Calculated properties

r²SCAN gives delta′-Ti2N a field gradient Vzz (Ti) of 6.26 ×10²¹ V/m², a field gradient's asymmetry (Ti) of 0.78, a quadrupole coupling size (Ti) of 37.4 MHz, a highest NQR line (Ti) of 7.49 MHz, a field gradient Vzz (N) of 0.14 ×10²¹ V/m² and a field gradient's asymmetry (N) of 0.00.
r²SCAN gives Zr4Ru5Al (P4/mmm) a field gradient Vzz (Al) of -1.40 ×10²¹ V/m², a field gradient's asymmetry (Al) of 0.00, a quadrupole coupling size (Al) of 4.98 MHz and a highest NQR line (Al) of 1.49 MHz.
r²SCAN+rVV10 gives C14H16N2NiO6 (P21/c, monoclinic) a field gradient Vzz (N) of -6.78 ×10²¹ V/m², a field gradient's asymmetry (N) of 0.08, a quadrupole coupling size (N) of 3.35 MHz, a highest NQR line (N) of 2.58 MHz, a field gradient Vzz (Ni) of -6.13 ×10²¹ V/m² and a field gradient's asymmetry (Ni) of 0.90.
r²SCAN gives Zr2MnFe (P4/mmm, tetragonal) a field gradient Vzz (Zr) of -0.61 ×10²¹ V/m², a field gradient's asymmetry (Zr) of 0.00, a quadrupole coupling size (Zr) of 2.61 MHz, a highest NQR line (Zr) of 0.783 MHz, a field gradient Vzz (Mn) of -0.04 ×10²¹ V/m² and a field gradient Vzz (Fe) of 0.21 ×10²¹ V/m².
r²SCAN gives SrMgCuSi2 (I-4m2, tetragonal) a field gradient Vzz (Si) of -2.48 ×10²¹ V/m² and a field gradient's asymmetry (Si) of 0.23.
r²SCAN predicts that YAsO4 (P21/c, monoclinic) has a field gradient Vzz (Y) of 7.86 ×10²¹ V/m², a field gradient's asymmetry (Y) of 0.27, a field gradient Vzz (As) of -3.84 ×10²¹ V/m², a field gradient's asymmetry (As) of 0.88, a quadrupole coupling size (As) of 28.9 MHz and a highest NQR line (As) of 16.2 MHz.
r²SCAN+rVV10 gives Rb2Sb4S7 (P21/c, monoclinic) a field gradient Vzz (Rb) of -2.69 ×10²¹ V/m², a field gradient's asymmetry (Rb) of 0.30, a quadrupole coupling size (Rb) of 8.69 MHz and a highest NQR line (Rb) of 4.41 MHz.
r²SCAN predicts that MnPtZnGa (I-4m2, tetragonal) has a field gradient Vzz (Mn) of 6.70 ×10²¹ V/m², a field gradient's asymmetry (Mn) of 0.00, a quadrupole coupling size (Mn) of 53.5 MHz, a highest NQR line (Mn) of 16.0 MHz, a field gradient Vzz (Zn) of -2.46 ×10²¹ V/m² and a field gradient's asymmetry (Zn) of 0.00.
r²SCAN+rVV10 predicts that Ba6Bi3O (Cmc21, orthorhombic) has a field gradient Vzz (O) of -0.63 ×10²¹ V/m², a field gradient's asymmetry (O) of 0.09, a quadrupole coupling size (O) of 0.388 MHz and a highest NQR line (O) of 0.116 MHz.
r²SCAN predicts that La6MgRu2 (C2/m, monoclinic) has a field gradient Vzz (Mg) of -0.97 ×10²¹ V/m², a field gradient's asymmetry (Mg) of 0.57, a quadrupole coupling size (Mg) of 4.65 MHz, a highest NQR line (Mg) of 1.32 MHz, a field gradient Vzz (Ru) of 20.2 ×10²¹ V/m² and a field gradient's asymmetry (Ru) of 0.05.
r²SCAN+rVV10 predicts that WO2I2 (P4/mmm, tetragonal) has a field gradient Vzz (I) of 27.8 ×10²¹ V/m², a field gradient's asymmetry (I) of 0.00, a quadrupole coupling size (I) of 463 MHz and a highest NQR line (I) of 139 MHz.
r²SCAN+U+rVV10 predicts that CsCrBr3 (C2/c) has a field gradient Vzz (Cs) of 4.06 ×10²¹ V/m², a field gradient's asymmetry (Cs) of 0.03, a quadrupole coupling size (Cs) of 0.337 MHz, a highest NQR line (Cs) of 0.072 MHz, a field gradient Vzz (Cr) of -7.31 ×10²¹ V/m² and a field gradient's asymmetry (Cr) of 0.40.